Q: What does DFT-r2SCAN give for CdTi3Sn2W3O18 (P-1)?
A: The volume is 12 A^3/atom.

Q: What does DFT-r2SCAN give for BiSb3 (R3m)?
A: The volume is 33 A^3/atom.